Calculations on TS(TiBr4 + SiH4 → Ti(SiH3)Br3 + HBr, gas-phase silylation) (singlet path) with ωB97X-D3(BJ) yield a distance between the Ti and Br atoms of the bond being broken of 2.72 angstrom, a Mayer bond order for the Ti-Br bond being cleaved of 0.55, a distance between the H and Si atoms of the bond being broken of 2.06 angstrom, a Mayer bond order for the H-Si bond being cleaved of 0.13, a length of the developing titanium–silicon bond of 2.63 angstrom and a MBO of the forming Ti–Si bond of 0.82.

Calculations on gaseous CrCp⁻ (septet, anion of: (cyclopentadienyl)chromium) with PBE0-D3(BJ)//ωB97X-D3(BJ) (remark: the quintet is spin-contaminated, so the true gap may differ much) yield a ΔE_elec (quintet minus septet) of 0.58 eV.

Calculations on the N2/C54-TiSi2(001) adsorption system with a bare substrate (coverage 0.64 per nm², intact) with rev-vdW-DF2 (remark: not checked against measurements; may include a relaxation of the slab itself; the thin slab distorts; the surface is metastable, as it has a lower form; a bond of the surface opens) yield an energy of adsorption, negative when adsorption is favorable of -0.98 eV.

With r²SCAN ΔSCF on r²SCAN+rVV10 geometries, we obtain for a C atom (bonded to 2 H, C and Al; one of 2 alike) of intact adsorbed AlEt3 on clean NiAl(110) slab (coverage 1.08 per nm²) (remark: its lab check passed, but had no case like this) a C 1s binding energy (referenced to the Fermi level, calibrated to one measured line) of 282.87 eV.

Calculations on one Cl2 molecule in SiO2 glass (at one cell's lowest site, centred 3 Å from the nearest atom of the undisturbed glass, closest contact Cl to O 2.80 Å, at rest) with r²SCAN+rVV10 (remark: a learned potential made the glass) yield a net Bader charge on the molecule of 0.00 e, a bond length of the molecule of 1.980 angstrom, a displacement of the most displaced atom of the amorphous host of 0.09 angstrom and a strain energy of the glass network of 0.04 eV.

With transition-state theory on r²SCAN+rVV10, we obtain for the reaction Hacac → acac* + H* (by O-H scission, opening one of the surface's Si-N bonds; Hacac = acetylacetone (enol)) on amorphous Si3N4 with 4.3×10¹⁴ cm⁻² NH2 and 4.3×10¹⁴ cm⁻² NH (1.16 nm² cell, gas at 10 Pa) (remark: this method missed its lab check on sticking probabilities; its edge-sharing tetrahedra may be unusually reactive; one patch of a glass that a learned potential made; the product can fall back, so it assumes a further step that takes 1 s; the slab has a lower form; with estimated vibrations) a log10 of the net turnover frequency in s⁻¹ at 150 °C, neglecting competing reactions of -6.5, a log10 of the net turnover frequency in s⁻¹ at 250 °C, neglecting competing reactions of -8.1, a log10 of the net turnover frequency in s⁻¹ at 350 °C, neglecting competing reactions of -9.2 and a log10 of the net turnover frequency in s⁻¹ at 450 °C, neglecting competing reactions of -9.9.

With transition-state theory on rev-vdW-DF2//r²SCAN+rVV10, we obtain for the reaction SiH2Cl2(g) → SiH2Cl* + Cl* (dissociative adsorption; the two halves go to facing atoms of two dimer rows) at whichever two nearby dimer atoms give the lowest path (bare Si and bare Si) on clean Si(001)-(2×1) surface, εxx = εyy = +3.0% (2.51 nm² cell) (remark: r2SCAN+rVV10 missed its lab check on barriers; a bare dimer is flat rather than buckled in some state; a barrierless path may exist; on this stretched face a flat dimer may be lower) a log₁₀ of the rate of crossing the barrier from the gas, per free site, in s⁻¹, at p = 1 Torr and T = 400 °C of 3.7, a log₁₀ of the rate of crossing the barrier from the gas, per free site, in s⁻¹, at p = 1 Torr and T = 600 °C of 3.3, a log₁₀ of the rate of crossing the barrier from the gas, per free site, in s⁻¹, at p = 1 Torr and T = 800 °C of 3.0 and a log₁₀ of the rate of crossing the barrier from the gas, per free site, in s⁻¹, at p = 1 Torr and T = 1000 °C of 2.9.

With rev-vdW-DF2, we obtain for the CO/ScSi(010) adlayer (Sc/Si-terminated substrate, cell axes c < a < b) (1.16 nm² cell) (remark: not checked against measurements; the surface itself rearranges; the program warned about an electronic state) an average adsorption energy per adsorbate at a coverage of 13.8 nm⁻² (negative if bound) of -0.89 eV.

Calculations on ReF6 adsorbed on bare Cu(111) (coverage 1.14 per nm², intact) with rev-vdW-DF2 yield a minimum F-Cu distance between adsorbate F and surface Cu of 2.14 angstrom.

With PBE0-D3(BJ)//ωB97X-D3(BJ), we obtain for the gas-phase dissociative electron attachment e⁻ + Te(NMe2)(OH) → Te(NMe2)⁻ + OH (remark: not checked against measurements) a thermochemical onset at 0 K of 1.08 eV.

With harmonic transition-state theory on r²SCAN+rVV10//rev-vdW-DF2, we obtain for *Al(C2H5)F → *Al(C2H5) + *F on RuAl(100) (Al-terminated) (remark: the same calculation in rev-vdW-DF2 missed its lab check on barriers) a log10 k_fwd (s⁻¹) at 200 °C of 1.3, a log10 k_fwd (s⁻¹) at 300 °C of 3.3, a log10 k_fwd (s⁻¹) at 400 °C of 4.8 and a log10 of the backward rate constant in site⁻¹ s⁻¹ at 300 °C and unit coverages of 10.3.

With r²SCAN+rVV10, we obtain for a freestanding Hf0.5Zr0.5O2 membrane with (101) faces and 5 cation layers, derived from the tetragonal P42/nmc polymorph (indexed on a 3.6 × 3.6 × 5.2 Å cell, Hf and Zr in alternate planes, 2×1 cell, bare) (remark: not checked against measurements) an E_surf (mean of both faces) of 1.5 J/m2, an excess energy over the monoclinic bulk crystal (space group P21/c) of 518.8 meV per cation, an energy of the parent bulk crystal relative to the bulk monoclinic (P21/c) phase of 94.9 meV per cation and a magnitude of the vacuum-level offset between the two faces of 0.02 eV.

Calculations on interstitial hydrogen near the HfO2/Si(001) heterointerface (0.3 Å into the Si from interface 1, the upper (001) face of Si against HfO2, bonded to 1 O at charge +1, bonded to 2 Hf at charge -1) with HSE06 (remark: one site in one model; one charge is only metastable; its depth differs with its charge; this method missed its lab check; includes rebonding) yield a 1D configuration coordinate offset ΔQ, charge states +1/-1 of 12.4 amu^½ Å.

Calculations on supported Rh_3 on the bare CoSi2(111) surface terminated by the Si-Co-Si trilayer (lowest form found, including any reaction with the surface) with RPBE (remark: the same calculation in r2SCAN+rVV10 missed its lab check; it reacts with the surface, and a lower structure may well be missing) yield an average adatom–adatom binding energy per atom of the cluster, isolated-adatom reference (positive = attractive) of -0.61 eV, a formation energy per atom with respect to bulk metal of -0.25 eV and an average energy per atom needed to remove all atoms of the cluster from the surface to vacuum as free atoms of 5.23 eV.

With harmonic transition-state theory on r²SCAN+rVV10//rev-vdW-DF2, we obtain for bond cleavage in CO2* yielding CO* and O* on the Mo/N-terminated (001) facet of β-phase Mo2N (remark: the same calculation in rev-vdW-DF2 missed its lab check on barriers; the barrier may be too low, as DFT didn't follow the whole path) a log10 k_fwd (s⁻¹) at 200 °C of 6.3, a log10 k_fwd (s⁻¹) at 300 °C of 7.5, a log10 k_fwd (s⁻¹) at 400 °C of 8.3, a log10 of the backward rate constant in site⁻¹ s⁻¹ at 300 °C and unit coverages of 5.4 and a reactive sticking coefficient at 300 °C (log10) of 0.0.

Calculations on the reaction SiH2OC(CH3)(CHC(CH3)(O))* → acac* + SiH2* on Co(0001) (acac: acetylacetonate) with rev-vdW-DF2 (remark: this method missed its lab check; the saddle has no imaginary mode on a rigid slab; the barrier may be far too high, as the path may not begin at the reactant's lowest pose) yield an activation barrier relative to the adsorbed reactant of 0.75 eV.